Simulation summary

r²SCAN with HSE06 band edges run on ferroelectric lithium metaniobate (space group R3c, #161), point defect K_Li (remark: the carriers may be the host's own; a charge may not be stable; such peaks were too low in GaN) finished: luminescence band maximum for radiative capture of an electron by the defect with charge +4 = 0.90 eV